| formula | system | method | zero-point energy correction to the activation barrier from the adsorbed state [eV] | zero-point energy of the transition state relative to that of the isolated reactants [eV] | ΔZPE_ads (pre-reaction state) [eV] | ZPE(separated products) − ZPE(separated reactants) [eV] |
|---|---|---|---|---|---|---|
| (101) face of α-cristobalite (SiO₂) bearing 4.9 single silanols (≡Si–OH) per square nanometre | reaction O-W(NtBu)2(NMe2)* + H2 → O-WH(NtBu)2* + HNMe2 (co-reactant's ligand exchange; following O-H* + W(NtBu)2(NMe2)2 → O-W(NtBu)2(NMe2)* + HNMe2; the grafted W is bonded to one O of the surface), slab area 1.63 nm² per cell | r2SCAN+rVV10 | 0.07 | 0.12 | 0.06 | 0.21 |